At the rev-vdW-DF2 level, solid Fe(C9H14P)(C5H5) (C9H14P has SMILES CC(C)(C)[PH+]=C1C=CC=C1) (molecular crystal, space group P212121, 4 formula units per primitive cell) (remark: this method missed its lab check on differences between like compounds; probably too high, as the crystal has no thermal expansion or disorder) shows a solid-to-vapor entropy change at 1 bar and 298 K of 227 J/(mol K).

According to rev-vdW-DF2, solid Hf(C6H10NO2)2(OtBu)2 (C6H10NO2 has SMILES CC([O-])=CC(=O)N(C)C) (hypothetical molecular crystal built by substitution into the Ti analogue's structure, C2/c, 2 f.u. per primitive cell) (remark: this method missed its lab check on differences between like compounds; probably too high, as the crystal has no thermal expansion or disorder; a very soft mode may overstate the entropy and pressure) has a solid-to-vapor entropy change at 1 bar and 298 K of 321 J/(mol K).

According to rev-vdW-DF2, solid Cr(C6H7N)(CO)3 (C6H7N has SMILES Nc1ccccc1) (molecular crystal, space group P-1, Z = 2 in the primitive cell) (remark: this method missed its lab check on differences between like compounds; probably too high, as the crystal has no thermal expansion or disorder) has a solid-to-vapor entropy change at 1 bar and 298 K of 212 J/(mol K).

At the rev-vdW-DF2 level, solid Ni(C8H16N3S2)2 (C8H16N3S2 has SMILES CCN(CC)C([S-])=NC(=S)N(C)C) (molecular crystal, space group P21/c, Z = 2 in the primitive cell) (remark: this method missed its lab check on differences between like compounds; probably too high, as the crystal has no thermal expansion or disorder; a very soft mode may overstate the entropy and pressure) shows a solid-to-vapor entropy change at 1 bar and 298 K of 321 J/(mol K).

At the rev-vdW-DF2 level, solid Pd(C8H8F6NO2)2 (C8H8F6NO2 has SMILES COCCN=C(C=C([O-])C(F)(F)F)C(F)(F)F) (P-1 molecular crystal, primitive cell of 2 formula units, disorder represented by an ordered model) (remark: this method missed its lab check on differences between like compounds; probably too high, as the crystal has no thermal expansion or disorder) shows a solid-to-vapor entropy change at 1 bar and 298 K of 268 J/(mol K).

At the rev-vdW-DF2 level, the sublimation 1/2 Al2(C7H17N2O)2(Me)4(s) → AlC9H23N2O(g) (C7H17N2O has SMILES CN(C)CC([O-])CN(C)C) (molecular crystal (P-1, 1 f.u. per primitive cell), hypothetical In-analogue packing, disordered crystal modelled with a single ordered arrangement) (remark: this method missed its lab check on differences between like compounds; probably too high, as the crystal has no thermal expansion or disorder) shows a solid-to-vapor entropy change at 1 bar and 298 K of 240 J/(mol K).

At the rev-vdW-DF2 level, solid Zr(C6H10NO)2(NEt2)2 (C6H10NO has SMILES CN=C(C)C=C(C)[O-]) (molecular crystal, space group C2/c, Z = 2 in the primitive cell) (remark: this method missed its lab check on differences between like compounds; probably too high, as the crystal has no thermal expansion or disorder) shows a solid-to-vapor entropy change at 1 bar and 298 K of 264 J/(mol K).